Task: estimate the CCSD(T)//ωB97X-D3(BJ) result for the gas-phase dissociative electron attachment e⁻ + ZrCpMe2 → ZrMe2⁻ + Cp (remark: not checked against measurements).
Answer: thermochemical threshold energy at 0 K 3.86 eV

Q: What does DFT (PBEsol) give for wz-Al0.67Sc0.33N with a cation-site B concentration of 16.7% ((0001)-oriented film at +2% biaxial strain, single Al24Sc16B8N48 special quasirandom structure) (remark: not checked against measurements)?
A: The static permittivity perpendicular to c (at fixed strain) is 11.96 and the static permittivity along c (at fixed strain) is 20.28.